- SnGe3O8 (Immm): HSE calculated Eg (direct) 3.28 eV
- PbSiF6 (P2/c): HSE calculated Eg (direct) 7.76 eV, calculated band gap in the presence of spin-orbit coupling 6.89 eV
- GaMgRhZr (F-43m, no. 216): r²SCAN calculated Eg (direct) 1.52 eV
- CaO4Ta2 (Cmm2, no. 35): HSE calculated Eg (direct) 2.69 eV, calculated band gap in the presence of spin-orbit coupling 2.06 eV, mass per unit volume 8.86 g/cm^3, signed distance to the hull of all other phases (positive above) 27 meV/atom